Simulation summary

We ran DFT-PBEsol on Ba₂BrO₃Tl (space group P4/nmm) and found that its computed band gap is 0.19 eV.
When CrLi₈ (space group I4/mmm) (on the lattice of CrAu8) is calculated with HSEsol, the density of states within about 0.2 eV of the Fermi level is 0.267 states/eV per atom, the spin polarisation near the Fermi level is -14.25 % and the largest spin moment on one atom is 4.419 μB.
When HgS₃SeZn₃ (space group Pm) is calculated with DFT-r2SCAN, the hole mass (harmonic mean over directions) is 0.358 m_e and the highest zone-centre vibration of the computed cell is 312.8 cm⁻¹.
When Cs₃MoNaO₈W (space group P3m1) is calculated with DD-RSH-CAM, the computed band gap is 8.94 eV.
We ran PET-MAD-S 1.6 (machine-learned potential) on AlInLi₂SSe₃ (space group Cm) and found that its bulk modulus is 40 GPa.
We ran DFT-HSE06 on MgAgPdAu (space group Pmmm) and found that its volume is 16.5 Å³/atom.
We ran DFT-r2SCAN on ZnNi2Ga (space group Fm-3m) (remark: without LO-TO splitting) and found that its top optical phonon is 235 cm-1.
We ran DFT-HSE06 on Ba₂Br₂CN₂ (space group C2/m) (-1.5% biaxial strain in the (001) plane, other dimensions held) and found that its computed smallest direct gap is 5.308 eV.
We ran SOGGA on Nb6RhGa (space group Pm-3) and found that its computed band gap is 0.00 eV.
When HfCuGa5 (space group P4/mmm) is calculated with DFT-HSE06 (remark: doubtful: the k-mesh, or the interpolation on it, may be too coarse), the density of states within about 0.2 eV of the Fermi level is 0.304 states/eV per atom.
When CaZrPbO5 (space group P-1) is calculated with BLYP (remark: doubtful: it includes the strain energy of another functional's geometry), the energy of formation is -2.46 eV/atom.
When B₂CdO₆Sr₂ (space group C2/m) is calculated with SCAN (remark: doubtful: it includes the strain energy of another functional's geometry), the energy of formation is -2.77 eV/atom.